With r²SCAN+U, we obtain for Ag2MnHCl6 (Pnnm) a formation energy of -0.8 eV/atom.
Calculations on FeRh4 (C2/m) with DFT (r2SCAN) yield a formation energy of -0.1 eV/atom.